monoclinic Cu$_{2}$ZrTeS$_{2}$ in C2/m, No. 12 / r2SCAN / effective electron mass in the b direction 0.33 m0 / effective electron mass along a* 1.2 m0 / electron mass parallel to the c-axis 2.1 m0
orthorhombic CsMg$_{3}$ZnP$_{3}$ in Pmm2, No. 25 / r2SCAN / m$_{e}$*[100] 0.34 m0 / effective electron mass in the b direction 0.36 m0 / electron mass parallel to the c-axis 0.45 m0
trigonal Th$_{2}$AmO$_{6}$ in P-3m1, No. 164 / r2SCAN / effective mass of electrons in the (001) plane 11 m0
SrGa2Te2Se2 in Cccm / r2SCAN+rVV10 / electron mass parallel to the c-axis 0.25 m0 / m$_{e}$*[100] 0.32 m0 / effective electron mass in the b direction 0.52 m0
In2Te5 in I4/m / r2SCAN+rVV10 / effective mass of electrons in the (001) plane 0.66 m0 / electron mass parallel to the c-axis 0.16 m0
triclinic C$_{18}$H$_{10}$BF$_{2}$N$_{3}$ in P-1, No. 2 / r2SCAN+rVV10 / effective mass of electrons at an angle of 15° to [11−1] 1.7 m0 / CB effective mass m$_{e}$* at 25° from the a* direction 4.5 m0 / effective mass of electrons at an angle of 21° to [011] 6.2 m0
tetragonal Ba$_{2}$HoUO$_{6}$ in I4/m, No. 87 / r2SCAN+U / effective mass of electrons in the (001) plane 3.8 m0 / electron mass parallel to the c-axis 2.9 m0
monoclinic BaRhF$_{5}$ in C2/c, No. 15 / r2SCAN / electron mass parallel to the c-axis 0.52 m0 / effective electron mass along a* 25 m0
triclinic Ba$_{3}$P$_{4}$O$_{13}$ in P-1, No. 2 / r2SCAN / conduction-band effective mass at 14° to the b direction 0.49 m0 / electron mass 3° off the ab-plane normal 0.50 m0 / m$_{e}$*[100] 0.58 m0
rhombohedral NiCo$_{4}$VS$_{8}$ in R3m, No. 160 / r2SCAN / effective mass of electrons in the (001) plane 1.2 m0 / electron mass parallel to the c-axis 0.76 m0
K$_4$S$_8$UY$_3$ in R$\bar{3}$m / r2SCAN+rVV10 / effective mass of electrons in the (001) plane 0.55 m0 / electron mass parallel to the c-axis 0.79 m0
monoclinic Ag(NH$_{3}$)I in P2$_{1}$/m, No. 11 / r2SCAN+rVV10 / effective mass m$_{n}$* for electrons 24° away from the a axis 0.23 m0 / effective mass of electrons at an angle of 4° to [101] 0.31 m0 / effective electron mass in the b direction 0.54 m0